At the GGA-PBEsol level, a single W vacancy at the (1/2)a⟨111⟩ edge dislocation in tungsten (W) (#229) (slip vector 1/2⟨111⟩ on (110), line sense along ⟨112⟩, one defect per 7.7 Å of dislocation length) shows a distance r from the core center, most stable site of 0.7 Å.